We ran transition-state theory on optB88-vdW//r2SCAN+rVV10 on (ethylcyclopentadienyl)(pyrrolyl)ruthenium adsorbed on a full inhibitor layer of bis(dimethylamino)dimethylsilane (bound by SiMe2(NMe2)2 + H* → SiC4H12N* + C2H7N; 0.7 per nm²) on methylated a-SiO2 (SiOCH model) with 2.8 Si-CH3 and 1.4 OH per nm² (1.45 nm² cell) (remark: not checked against measurements; one patch of a glass that a learned potential made; the slab may have a lower form; with estimated vibrations) and found that its activation energy for molecular desorption from the Arrhenius equation at 250 °C is 0.81 eV, its common logarithm of k_des in s⁻¹ for the molecularly adsorbed species leaving intact at 150 °C is 8.2, its common logarithm of k_des in s⁻¹ for the molecularly adsorbed species leaving intact at 250 °C is 10.1 and its common logarithm of k_des in s⁻¹ for the molecularly adsorbed species leaving intact at 350 °C is 11.4.